Calculated properties

[MACE-MPA-0 (machine-learned potential)] AlPdPtMg [F-43m, No. 216] (remark: without LO-TO splitting): highest optical phonon frequency at Γ = 288 1/cm
[SevenNet-l3i5 (machine-learned potential)] BeCd3S2Te2 [R3m] (remark: without LO-TO splitting): highest optical phonon frequency at Γ = 526 1/cm
[SG4] ZrBi [P4/nmm] (remark: without LO-TO splitting): highest optical phonon frequency at Γ = 187 1/cm
[DFT-r2SCAN] HgAg2GeS2Te2 [Fmm2, No. 42] (remark: without LO-TO splitting): highest optical phonon frequency at Γ = 340 1/cm
[MACE-MPA-0 (machine-learned potential)] ZnRhScMg [F-43m, No. 216] (remark: without LO-TO splitting): highest optical phonon frequency at Γ = 245 1/cm
[DFT-PBEsol] RuPtNiAl3 [P4mm] (remark: without LO-TO splitting): highest optical phonon frequency at Γ = 408 1/cm
[DFT-PBEsol] Ru4YP2 [P42/mnm, No. 136] (remark: without LO-TO splitting): highest optical phonon frequency at Γ = 391 1/cm
[PET-MAD-S 1.6+D3(BJ) (machine-learned potential)] Cs3H2F [Immm, No. 71] (remark: without LO-TO splitting): highest optical phonon frequency at Γ = 620 1/cm
[DFT-PBEsol] Pt8Nb [I4/mmm, No. 139] (remark: without LO-TO splitting): highest optical phonon frequency at Γ = 200 1/cm
[MACE-MPA-0 (machine-learned potential)] SrCuCo2F8 [Cmmm] (remark: without LO-TO splitting): highest optical phonon frequency at Γ = 416 1/cm
[DFT-PBEsol] ordered Ga0.5Al0.5Sb [Pca21, No. 29] (remark: without LO-TO splitting): highest optical phonon frequency at Γ = 290 1/cm
[MACE-MPA-0 (machine-learned potential)] AlZn4 [R-3m, No. 166] (remark: without LO-TO splitting): highest optical phonon frequency at Γ = 224 1/cm